Computed values

formula, space group, case, method, remark, result
Ag2SnTe2Se, Cmc21, Zn at an interstitial site, "r2SCAN+rVV10, against HSE06's band edges", -, "defect's donor level, below the conduction-band bottom 0.13 eV; defect's deepest level, from the nearer band edge 0.17 eV"
alpha-quartz silica, P3221, F at an interstitial site, "r2SCAN, against HSE06's band edges", -, "defect's donor level, below the conduction-band bottom 6.51 eV; defect's acceptor level, above the valence-band top 2.15 eV; defect's deepest level, from the nearer band edge 2.15 eV"
CaO3, Aea2, N-for-O substitution, "r2SCAN, against HSE06's band edges", -, "defect's donor level, below the conduction-band bottom 3.69 eV; defect's acceptor level, above the valence-band top 1.63 eV; defect's deepest level, from the nearer band edge 1.63 eV"
indium titanate (In2TiO5), Pnma, Zn-for-In substitution, "r2SCAN, against HSE06's band edges", -, "defect's donor level, below the conduction-band bottom 2.54 eV; defect's deepest level, from the nearer band edge 1.15 eV; dopant acceptor level above the valence-band top 1.15 eV"
rock-salt magnesium selenide, -, In-for-Mg substitution, "r2SCAN, against HSE06's band edges", -, "defect's donor level, below the conduction-band bottom 1.16 eV; defect's deepest level, from the nearer band edge 1.16 eV"
ZnBe3Se4, P-43m, Si-for-Se substitution, "r2SCAN, against HSE06's band edges", -, "defect's donor level, below the conduction-band bottom 2.75 eV"
Ag2MgSiTe4, I-42m, Co on Si's site, "r2SCAN+rVV10, against HSE06's band edges", -, "defect's donor level, below the conduction-band bottom 1.25 eV; defect's acceptor level, above the valence-band top 0.49 eV; defect's deepest level, from the nearer band edge 0.49 eV; peak of the defect's emission 0.87 eV; defect's classical barrier to capture 2.86 eV"
Ga4Sb3As, I-42m, Cu at an interstitial site, a hydrogen-like model (on r2SCAN+rVV10's band mass), a hydrogen-like estimate, "defect's donor level, below the conduction-band bottom 0.00 eV; defect's deepest level, from the nearer band edge 0.00 eV"
triclinic zinc molybdate, -, Ga at an interstitial site, "r2SCAN, against HSE06's band edges", -, "defect's donor level, below the conduction-band bottom 1.07 eV; defect's acceptor level, above the valence-band top 4.89 eV; defect's deepest level, from the nearer band edge 2.46 eV"
Ba3SnO4, Pmn21, H at an interstitial site, "r2SCAN, against HSE06's band edges", -, "defect's donor level, below the conduction-band bottom 1.13 eV; defect's deepest level, from the nearer band edge 1.13 eV; defect's acceptor level, above the valence-band top 1.77 eV; formation energy of interstitial H⁺ at the valence-band top, from H2 gas -1.27 eV"
pre-perovskite lead titanate, -, Y-for-Ti substitution, "r2SCAN, against HSE06's band edges", -, "defect's donor level, below the conduction-band bottom 2.54 eV"
Al4C2SeS, I-4, B-for-C substitution, "r2SCAN, against HSE06's band edges", -, "defect's donor level, below the conduction-band bottom 1.47 eV; defect's deepest level, from the nearer band edge 0.82 eV; defect's acceptor level, above the valence-band top 1.64 eV; defect's classical barrier to capture 0.87 eV; peak energy of the acceptor's emission 1.22 eV"
Mg2TeSe, R3m, interstitial O, "r2SCAN+rVV10, against HSE06's band edges", -, "defect's donor level, below the conduction-band bottom 2.53 eV; defect's deepest level, from the nearer band edge 1.30 eV"
Ag3Cu3P2S8, P1, Mo-for-Ag substitution, "r2SCAN, against HSE06's band edges", -, "defect's donor level, below the conduction-band bottom 1.26 eV; defect's acceptor level, above the valence-band top 1.65 eV; defect's deepest level, from the nearer band edge 1.07 eV"
β′-MoO3, P21/c, Nb on Mo's site, "r2SCAN, against HSE06's band edges", -, "defect's donor level, below the conduction-band bottom 1.59 eV; defect's deepest level, from the nearer band edge 1.24 eV; dopant acceptor level above the valence-band top 1.24 eV"
Be2Si2AsP3, C2, H at an interstitial site, "r2SCAN, against HSE06's band edges", -, "defect's donor level, below the conduction-band bottom 0.52 eV; defect's deepest level, from the nearer band edge 0.52 eV; defect's acceptor level, above the valence-band top 1.16 eV; formation energy of interstitial H⁺ at the valence-band top 0.97 eV"
As2Te2Se, R-3m, Zn at an interstitial site, "r2SCAN+rVV10, against HSE06's band edges", relaxed again to a volume 8% larger than its try's, "defect's donor level, below the conduction-band bottom 0.49 eV; defect's deepest level, from the nearer band edge 0.33 eV"
Sr2La2O5, Cmce, Ni at an interstitial site, "r2SCAN, against HSE06's band edges", -, "defect's donor level, below the conduction-band bottom 2.52 eV; defect's acceptor level, above the valence-band top 4.59 eV; defect's deepest level, from the nearer band edge 2.42 eV"
KSr4(BO3)3, Ama2, H at an interstitial site, "r2SCAN, against HSE06's band edges", -, "defect's donor level, below the conduction-band bottom 2.29 eV; defect's deepest level, from the nearer band edge 2.29 eV; defect's acceptor level, above the valence-band top 3.70 eV; formation energy of interstitial H⁺ at the valence-band top, from H2 gas -1.95 eV"
CdZn4Te4Se, Imm2, Ga-for-Zn substitution, "r2SCAN+rVV10, against HSE06's band edges", -, "defect's donor level, below the conduction-band bottom 0.30 eV; defect's acceptor level, above the valence-band top 1.73 eV; defect's deepest level, from the nearer band edge 0.30 eV"
hexagonal gallium nitride, -, vanadium-for-Ga substitution, "r2SCAN, against HSE06's band edges", -, "defect's donor level, below the conduction-band bottom 1.21 eV; defect's deepest level, from the nearer band edge 1.37 eV"
hexagonal antiperovskite Ba3SbN, -, N vacancy, a hydrogen-like model (on r2SCAN's band mass), a hydrogen-like estimate, "defect's donor level, below the conduction-band bottom 0.00 eV"
cadmium pyrotantalate (Cd2Ta2O7), Fd-3m, H at an interstitial site, a hydrogen-like model (on r2SCAN's band mass), a hydrogen-like estimate, "defect's donor level, below the conduction-band bottom 0.00 eV; defect's deepest level, from the nearer band edge 0.00 eV"
Ag2In2Te3Se, C2, interstitial Br, "r2SCAN+rVV10, against HSE06's band edges", -, "defect's donor level, below the conduction-band bottom 0.29 eV; defect's acceptor level, above the valence-band top 0.66 eV; defect's deepest level, from the nearer band edge 0.29 eV"
SrZn2O3, Immm, H at an interstitial site, "r2SCAN, against HSE06's band edges", -, "defect's donor level, below the conduction-band bottom 0.18 eV; defect's deepest level, from the nearer band edge 0.18 eV; defect's acceptor level, above the valence-band top 2.81 eV; formation energy of interstitial H⁺ at the valence-band top, from H2 gas -1.16 eV"
Bi3NbO7, C2221, Ni at an interstitial site, "r2SCAN, against HSE06's band edges", -, "defect's donor level, below the conduction-band bottom 0.78 eV; defect's deepest level, from the nearer band edge 1.23 eV"
Mg3Sb2, P-3m1, interstitial H, "r2SCAN, against HSE06's band edges", -, "defect's donor level, below the conduction-band bottom 0.36 eV; defect's deepest level, from the nearer band edge 0.25 eV; defect's acceptor level, above the valence-band top 0.25 eV; formation energy of interstitial H⁺ at the valence-band top 1.59 eV"
Pb2MgO5, Cmcm, Sn-for-Pb substitution, "r2SCAN, against HSE06's band edges", -, "defect's donor level, below the conduction-band bottom 0.96 eV; defect's deepest level, from the nearer band edge 0.48 eV"
Zn2GaO2N, Cmc21, interstitial F, "r2SCAN, against HSE06's band edges", -, "defect's donor level, below the conduction-band bottom 1.46 eV; defect's acceptor level, above the valence-band top 1.18 eV; defect's deepest level, from the nearer band edge 1.18 eV"
Ba2ErBiO6, C2/m, Ca-for-Er substitution, "r2SCAN, against HSE06's band edges", 4f levels left out, "defect's donor level, below the conduction-band bottom 2.93 eV; defect's acceptor level, above the valence-band top 0.73 eV; defect's deepest level, from the nearer band edge 0.73 eV"
AlSiCN, P3m1, Li at an interstitial site, a hydrogen-like model (on r2SCAN's band mass), a hydrogen-like estimate, "defect's donor level, below the conduction-band bottom 0.07 eV; defect's deepest level, from the nearer band edge 0.07 eV"
Cu2HgSnS4, I-42m, interstitial Na, a hydrogen-like model (on r2SCAN's band mass), a hydrogen-like estimate, "defect's donor level, below the conduction-band bottom 0.00 eV; defect's deepest level, from the nearer band edge 0.00 eV"